Simulation summary

Formula  Space group  System  Functional  Result
Zr₂CO₆  P1̄  -  r2SCAN+rVV10  mean atomic volume 12.4 Å³/atom
PdZrO₃  P4/mmm  -  DFT-r2SCAN  enthalpy of formation -2.21 eV/atom
Bi₂Co₂O₅  Pc  -  r2SCAN+U+rVV10  enthalpy of formation -1.23 eV/atom
HfPt4Al  Amm2  -  DFT-r2SCAN  net magnetization 0.00 μ_B/atom
SrSn4  R-3m  no spin  r2SCAN+rVV10  mass density 5.51 g/cc; cohesive energy E_c 3.51 eV/atom; total density of states (TDOS) at E_F 0.059 per eV per atom
ZnCoFe4O8  F-43m  -  r2SCAN+U  mass density 5.23 g/cc; ΔE vs. competing phases 6 meV/atom
BaIn2Te4  Cccm  -  r2SCANh  mean atomic volume 38.8 Å³/atom
Lu₂B₄O₉  Pc  -  DFT-r2SCAN  calculated electronic band gap 5.72 eV